Computed values

According to r²SCAN, Rh2Si on InGaAs2(110) has an interfacial energy of 1.01 J/m².